Simulation summary

* H at the Mo Σ3 (111) symmetric tilt GB with [1-10] tilt axis (bcc), one solute per 0.69 nm² of boundary area: r²SCAN (remark: not checked against measurements) free-surface segregation energy, ΔE_seg^FS, relative to interstitial solute in bulk Mo, for the lowest-energy site on either fracture surface (negative = segregation favored) -1.24 eV